## AlCl3* → AlCl2* + Cl* on RuAl(100), Al-terminated, 2.5 acac nm⁻² precoverage, 1.61 nm² cell, acac: acetylacetonate
harmonic transition-state theory on optB88-vdW//rev-vdW-DF2 results
remark: the same calculation in rev-vdW-DF2 missed its lab check on clean surfaces' barriers; the saddle has no imaginary mode on a rigid slab; may be too fast, as any rise to the separated fragments isn't counted
log10 of the rate constant of the forward reaction in s⁻¹ at 200 °C: 4.3
log10 of the rate constant of the forward reaction in s⁻¹ at 300 °C: 5.8
log10 of the rate constant of the forward reaction in s⁻¹ at 400 °C: 6.8

## corundum (alumina), Mg(Al)–Zr(Al) center, charge +1, spin 1/2, about C1 symmetry, nucleus: Al with 6 O at 1.85 to 1.96 Å, 1.94 Å from the atom with the most spin
HSE06 results
remark: the isotropic part lacks core polarization
smallest-magnitude principal value of the ²⁷Al hyperfine tensor: -11.7 MHz
²⁷Al principal hyperfine constant A_ii (middle in magnitude): -14.1 MHz
largest-magnitude principal component of A(²⁷Al): -14.2 MHz

## perovskite (BaZrO3)_8 cell with Gd occupying 2 of the Ba positions and 1 more left vacant, most favourable arrangement found, vanishing stress tensor, Pmm2, pseudocubic setting with a ≤ b ≤ c
r2SCAN+rVV10 results
remark: this method missed its lab check; the cell is polar, so this may be a frozen ferroelectric's response
soft-mode wavenumber along a: 231 1/cm
frequency of the b-polarised soft phonon: 235 1/cm
frequency of the soft mode polarized along c: 203 1/cm
relative weight of the soft mode in the phonon part of the permittivity (E ∥ a): 0.20
soft-mode fraction of the ionic dielectric constant along b: 0.27
Δε_soft/ε_ion along c: 0.29

## beta-gallium oxide [C2/m], S(O)–Vac(Ga) center, on a 4-coordinated Ga (⟨Ga–O⟩ = 1.84 Å) and a 4-coordinated O (⟨O–Ga⟩ = 2.01 Å), M = 1 μB (q = +2) and 0 μB (q = +1), metastable structure at q = +2, +1
HSE06 results
remark: it has rearranged away from the named sites; one charge is never the lowest (negative U); the same atoms are lower as another defect; the host also self-traps holes; such energies were too low in their lab check
vertical emission energy for radiative hole capture at charge state +1: 0.47 eV
vertical photoionization energy for hole emission from charge state +2: 3.00 eV

## OH-terminated SiO2(101) (α-cristobalite, single silanols, 4.9 OH nm⁻²), etch step (*O)2(*S)SiF + HF(g) + NH3(g) → (*O)2SiF2 + *SH + NH3(g) (HF breaking the Si-S back bond, with NH3 as the proton's relay; S in place of one of the site's O neighbours), 1.63 nm² supercell
HSE06-D3(BJ)//r2SCAN+rVV10 with a CCSD(T) cluster correction results
remark: r2SCAN+rVV10 missed its lab check on barriers; a proton is already shared or passed in the adsorbed state
energy barrier from the adsorbed reactants to the transition state: 1.12 eV
max(E_later − E_earlier) over all pairs of states on the reaction pathway, desorption included: 1.33 eV

## clean Si(100)-p(2×2) buckled-dimer surface after addition of 5.1 HBr per nm², recoil ejection of SiHBr from the surface, single 10.37 eV recoil event, entire SiHBr fragment knocked perpendicularly away from the surface, initially held by 2 Si–Si bonds with its Si atom 2.12 Å lower than the highest atom, lateral cell area 1.18 nm², 0 K
r2SCAN molecular dynamics results
restoring force on the SiHBr group at t = 121.1 fs: 0.52 eV/Å
restoring force on the SiHBr group at t = 147.5 fs: 0.20 eV/Å

## the reaction Ru(cymene)(chd)* → Ru(cymene)* + chd* on Ru(0001) precovered with 5.7 CO per nm², 1.59 nm² cell, chd: 1,3-cyclohexadiene, cymene: p-cymene
harmonic transition-state theory on optB88-vdW//rev-vdW-DF2 results
remark: the same calculation in rev-vdW-DF2 missed its lab check on clean surfaces' barriers; the barrier may be too high, as the path starts above the reactants' lowest state; the path may rise further; any barrier to entering the layer is left out; only an estimate, as no saddle converged; may be too fast, as any rise to the separated fragments isn't counted
log10 of the unblocked reaction probability per gas-surface encounter at 300 °C (no blocking by the layer): -2.2

## amorphous In-Ga-Zn-O (In:Ga:Zn = 3:2:1), O atom (bonded to 2 In and 2 Ga; 3.44 Å from the defect) at an O vacancy (charge 0; the missing O was bonded to 2 In, 1 Ga and 1 Zn; nearest metals Zn at 1.5 Å, Ga at 1.7 Å, In at 2.2 Å, In at 2.7 Å and In at 3.2 Å)
r²SCAN results
remark: not checked against measurements; a learned potential made the glass; with the core hole its sign may differ
initial-state ΔBE(O 1s) vs. the O mean in the defect-free film: 0.60 eV
defect-induced initial-state shift in the O 1s binding energy of the same atom: 0.00 eV

## ferroelectric orthorhombic hafnium oxide, C(O), charge +2, at a 4-fold site of O, C1 symmetry, local vibrational mode: the 2nd highest of 2, an asymmetric O-C-Hf stretch
r²SCAN results
remark: its lab check passed, but had no case like this; may lie within the host's longitudinal optical band
harmonic wavenumber: 827 1/cm
harmonic vibrational wavenumber after ¹²C → ¹³C isotopic substitution of the defect's C: 805 1/cm
harmonic wavenumber after ¹⁶O → ¹⁸O isotopic substitution of one oxygen atom 1.51 Å from the defect's carbon: 821 1/cm

## cubic scandium oxide [Ia-3], Nb(Sc), substitutional site 8a, coordination number 6 with O ligands, mean bond length at the site 2.12 Å
HSE06 results
remark: less sure for a partly filled d or f shell; a charge may not be stable; the host's gap may be too narrow
(1−/2−) thermodynamic transition level above the valence band edge: 5.62 eV
(1−/2−) thermodynamic transition level below the conduction band edge: 0.09 eV

## hydrolysis of the Ge–Si bond in the SiGe cluster model Ge(SiH3)(OH)2-SiH3 by H2O in aqueous solution, no additional explicit waters, 1 M etchant, direct pathway without adduct formation
LC-ωPBE-D3(BJ)/SMD//B3LYP-D4 results
remark: this method missed its lab check; the change with temperature is unreliable; ωB97M-V's barriers for Ge and SiGe are far above those from measured etch rates
lg(k/s⁻¹) per bond from Eyring theory in pure H2O at 80 °C: -16.7
lg(k/s⁻¹) per bond from Eyring theory in pure H2O at 160 °C: -12.1

## Mn replacing Al at the 180° (11-20) DW in wurtzite-phase AlN, armchair domain wall, defect charge -1, wall area per defect 107 Å², moving as a flat plane
HSE06 on r2SCAN+rVV10 geometries results
remark: not checked against measurements; uncorrected for its images' field, which can attract the wall
E_b (wall step through the defect, easier direction): 1.930 eV
energy barrier for the domain wall to step through the defect in the harder direction: 1.930 eV
overall barrier to wall passage through the defect, lower-barrier direction: 2.123 eV
largest overall uphill energy for the domain wall to get past the defect, harder of the two directions: 2.123 eV

## bare Mo(110), band of the rock of CH3 bonded to three Mo (the higher in wavenumber of 2 such; one mode per cell) at the reacting site after the step OMe* → O* + CH3* (earlier: OMe is adsorbed alone), 1.1 nm² cell
r2SCAN+rVV10 results
remark: such values missed their lab check in r2SCAN+rVV10; the product may have lower forms
harmonic wavenumber: 662 1/cm
harmonic frequency of the deuterated isotopologue (D replacing H): 494 1/cm

## monoclinic zirconia [P21/c], Al(Zr)–Ta(Zr) center, charge -1, spin 1/2, about C1 symmetry, nucleus: Zr with 7 O at 2.06 to 2.34 Å, 3.24 Å from the atom with the most spin
HSE06 results
remark: hardly checked against measurements for such a metal; the isotropic part is numerically unsure by about 3 MHz; the isotropic part lacks core polarization
smallest-magnitude principal value of the ⁹¹Zr hyperfine tensor: 11.2 MHz
A(⁹¹Zr) principal value (middle in magnitude): 15.3 MHz
⁹¹Zr principal hyperfine coupling constant of largest magnitude: 19.5 MHz

## amorphous In-Zn oxide (In:Zn = 2:1), O atom (bonded to 3 In; 2.47 Å from the defect) at an O vacancy holding one H (charge -1; as H on metal; the missing O was bonded to 4 In; nearest metals In at 1.7 Å, In at 2.4 Å, In at 2.5 Å, In at 2.5 Å and Zn at 2.8 Å)
HSE06 on r2SCAN geometries results
remark: such values missed their lab check; a learned potential made the glass; it may ionize in a larger cell; metals trap two of the electrons, and in HSE06 such forms are almost never as stable as charge +1; includes a lasting rearrangement of the glass
¹⁷O NMR quadrupolar coupling parameter C_Q: 4.81 MHz

## amorphous SiOCN with 11% H (modelled as Si40O40N18C10H14), reaction Si-O + CH3OH → Si-OCH3 + H-O of one molecule with one Si-O bond, at one 1.6 Å bond picked as typical, with the attacked Si bonded to 3 O and 1 C, and the leaving O to 2 Si at an angle of 120° to the bond
transition-state theory on r2SCAN+rVV10 results
remark: not checked against measurements; the glass is a bond-switching model; rough, as the saddle's unstable mode wasn't resolved; the attacked bond doesn't fully break; a higher saddle may lie on the way; no tunnelling or back reaction
decadic logarithm of the kinetic prefactor in s⁻¹ with the zero-point vibrational term at 900 °C: 10.7

## oxygen vacancy near the a-Al2O3/a-SiO2 interface, 0.9 Å into the amorphous SiO2 from interface 1, total charge 0, reaction: Si-Si + a free H atom → Si• + H-Si, or a bridge of H
r²SCAN results
remark: one path at one site in one model; the start is hardly a minimum; the reactants have a lower arrangement; not checked against measurements
ΔE_IS vs. the neutral site and an isolated H atom: -0.07 eV

## reaction Ir(Me-amd)(CO)2* → Ir(CO)2* + Me-amd* on Ir(111) precovered with 6.2 CH3 per nm², 1.61 nm² cell, Me-amd: N,N'-dimethylacetamidinate
harmonic transition-state theory on RPBE//rev-vdW-DF2 results
remark: a lower path may have been missed; the saddle is mainly another motion than the bond's breaking; may be too fast, as any rise to the separated fragments isn't counted
log10 of the unblocked reaction probability per gas-surface encounter at 300 °C (no blocking by the layer): -37.4

## cleavage of the Ga–O bond in the Ga(OH)2(H2O)–OZn(OH)(H2O)2 cluster (a model of In, Ga, Zn or Sn oxide, e.g. IGZO or ITO) by aqueous HCl, +3 explicit H2O, 1 M etchant in already associated form, alternative to the lowest route found, entering ligand binds the metal first
LC-ωPBE-D3(BJ)/SMD//B3LYP-D4 results
remark: this method missed its lab check; the metal has fewer neighbors than in many solids, so may react far more easily than its film; the metal may hold too few waters; ωB97M-V's barriers on metals are below measured ones; forms with a further bridge, which can be much lower, were left out
overall free-energy barrier ΔG‡ (25 °C, largest climb from the reactants or any earlier minimum): 53.0 kJ/mol

## amorphous In-Zn oxide (In:Zn = 1:2), O atom (of those within 4 Å) whose 1s level changes most at an O vacancy holding two H (charge 0)
LAK ΔSCF on r2SCAN geometries results
remark: not checked against measurements; a learned potential made the glass; some sites include a lasting rearrangement of the glass
O 1s ⟨ΔE_b⟩ over 8 sites (zero at the mean O binding energy of the film without defects): -0.13 eV
O 1s BE shift vs. the defect-free film's O mean (lowest of 8 sites): -0.68 eV
O 1s core-level binding energy shift relative to the O average in the defect-free film (maximum over 8 sites): 0.64 eV
intersite spread in the chemical shift of the O 1s photoelectron binding energy (1σ, 8 sites): 0.45 eV
O 1s core-level binding energy shift relative to the O average in the defect-free film, averaged over the 3 sites bonded to 2 In and 1 Zn: -0.15 eV
O 1s core-level binding energy shift relative to the O average in the defect-free film, averaged over the 3 sites bonded to 2 In and 2 Zn: -0.04 eV

## wurtzite GaN [P63mc], Si on Ga's site next to a vacancy of Ga, charge -1, C1 symmetry, local vibrational mode: the highest of 6 found about its light atoms, mainly a stretch of N-Si
HSE06 at r2SCAN's lattice results
remark: the defect has a further local mode, which wasn't calculated
harmonic wavenumber: 939 1/cm

## one Sc atom on free-standing monolayer 1H-WSe2 with two neighbouring empty Se columns
rev-vdW-DF2 on r2SCAN+rVV10 geometries results
remark: the same calculation in r2SCAN+rVV10 missed its lab check
E_bind at the most favourable binding site, free-atom reference, positive when bound: 4.98 eV
saddle-point energy for permeation relative to the free atom: -3.75 eV
energy of the lowest-energy site referenced to the adatom on the pristine sheet: -3.49 eV
energy at the top of the pass-through path measured from the adatom state on the pristine monolayer: -2.26 eV

## H interstitial adjacent to the Ga-terminated GaAs(001)/HfO2 interface, 0.1 Å into the GaAs from interface 2, the lower cation-terminated (001) face of GaAs against HfO2, bonded to 1 O at charge +1, bonded to 1 Ga + 1 Hf at charge -1
HSE06 results
remark: one site in one model; the H stays a proton, with its electrons on the stack's own atoms; this method missed its lab check
Fermi-contact term A_iso for Ga-69, atom of highest spin density, q = 0: 2534.5 MHz

## 4H-silicon carbide [P63mc], B(C)–Cl(C) center, ground-state structure at each charge state q
HSE06 results
remark: not checked against measurements
ΔE_f (q = +1, E_F = E_VBM) at a hydrostatic volume change ΔV/V_0 = -1.5%: 347 meV
ΔE_f (q = +1, E_F = E_VBM) at a hydrostatic volume change ΔV/V_0 = +1.5%: -343 meV
strain-induced shift in formation energy under -2% in-plane biaxial strain on (001), q = +1, E_F = E_VBM: 892 meV
strain-induced shift in formation energy under +2% in-plane biaxial strain on (001), q = +1, E_F = E_VBM: -737 meV
formation energy at -1% strain under [100] uniaxial stress relative to the unstrained crystal, charge state +1, energetically most favourable orientation, Fermi level at the valence band maximum: 224 meV
formation energy at +1% strain under [100] uniaxial stress relative to the unstrained crystal, charge state +1, energetically most favourable orientation, Fermi level at the valence band maximum: -132 meV